Calculated properties

When Zn incorporated on the Ti sublattice in Cu3Au-type TiPt3 (sublattice concentration 1/8) is calculated with DFT-HSE06 (remark: doubtful), the substitution energy is 1.06 eV.